{"formula": "ordered CuIn₀.₅Al₀.₅Te₂", "sg": "I4̄2m", "xc": "r2SCAN+rVV10", "electron mass (in the ab plane) [m_e]": 0.18, "electron mass (along c) [m_e]": 0.28}
{"formula": "Gd₃Mg₂Au₃Al", "sg": "Amm2", "xc": "DFT (r2SCAN)", "electrons per atom (filled shells, Al 3p)": 2.6, "band centre from the Fermi level (filled shells, Al 3p) [eV]": -2.58}
{"formula": "MgAl₂I₈", "sg": "C2/m", "xc": "r2SCAN+rVV10", "mean electron effective mass [electron masses]": 0.66}
{"formula": "Y2NiPd", "sg": "P21/m", "xc": "DFT (r2SCAN)", "volume [Å³ per atom]": 21}
{"formula": "V2MoMn", "sg": "Fm-3m", "xc": "DFT (r2SCAN)", "interband ε2 (0.5 eV)": 59, "interband ε2 (0.75 eV)": 43, "interband ε2 (1 eV)": 41, "interband ε2 (1.25 eV)": 32, "interband ε2 (1.5 eV)": 27, "interband ε2 (2 eV)": 25}
{"formula": "V₇Ga", "sg": "I4/mmm", "xc": "DFT (r2SCAN)", "plasma frequency [eV]": 2.94, "rms Fermi velocity [×10⁵ m/s]": 2.50, "resistivity times mean free path [×10⁻¹⁶ Ω m²]": 15.4, "lowest plasma frequency [eV]": 2.28, "highest plasma frequency [eV]": 3.22, "resistivity times mean free path along best axis [×10⁻¹⁶ Ω m²]": 13.3}
{"formula": "Si2PoSe3", "sg": "Cm", "xc": "r2SCAN+rVV10 shifted to the HSE06 gap", "refractive index at 589 nm (at 14° from a)": 2.40, "refractive index at 589 nm (at 46° from c)": 2.77, "refractive index at 589 nm (along b)": 2.87}
{"formula": "Y₈GaTe₄Se₃", "sg": "R3̄m", "xc": "r2SCAN+rVV10", "reflectance (450 nm) [%]": 25, "reflectance (550 nm) [%]": 28, "reflectance (633 nm) [%]": 35, "reflectance (650 nm) [%]": 37}
{"formula": "Y₈PdGa₂", "sg": "C2/m", "xc": "DFT (r2SCAN)", "resistivity times mean free path along worst axis [×10⁻¹⁶ Ω m²]": 41.1}
{"formula": "Sr₃InGaSn₂", "sg": "Imm2", "xc": "DFT (r2SCAN)", "nearest neighbours (In–Ga) [Å]": 2.59, "nearest neighbours (Ga–Sn) [Å]": 2.73, "nearest neighbours (In–Sn) [Å]": 2.85, "nearest neighbours (Sr–Ga) [Å]": 3.39, "nearest neighbours (Sr–Sn) [Å]": 3.45}
{"formula": "Y₄AlSb", "sg": "F4̄3m", "xc": "DFT (r2SCAN)", "mean Bader basin volume (Y) [Å³]": 22.8, "mean Bader basin volume (Al) [Å³]": 38.3, "mean Bader basin volume (Sb) [Å³]": 40.8}
{"formula": "Sc₂RhGe₂", "sg": "C2/m", "xc": "DFT (r2SCAN)", "unscreened plasma energy of free electrons [eV]": 2.64, "least unscreened plasma energy over polarisations [eV]": 2.09, "lowest plasmon [eV]": 16.87, "sunlight absorbed by an opaque piece [%]": 49, "daylight through a 10 nm film [%]": 27, "width of hyperbolic range [eV]": 0.00}